Simulation summary

| Formula | Symmetry | Theory | Volume [Å³/atom] |
|---|---|---|---|
| trigonal WMo2Si3C6 | P3m1, No. 156 | DFT-PBEsol | 11.4 |